Within DFT (r2SCAN), the Pt-O complex (substitutional Pt and off-center substitutional O on two Ni sites) in nickel monosilicide in #62 (MnP structure, supercell of 96 lattice sites, interatomic distance 3.42 Å, site-to-site distance 3.34 Å, 1 shared host neighbour(s), O bonded to 3 Si) is found to have a closest O-Si contact of 1.74 Å and a displacement of O from the ideal lattice site of 1.13 Å.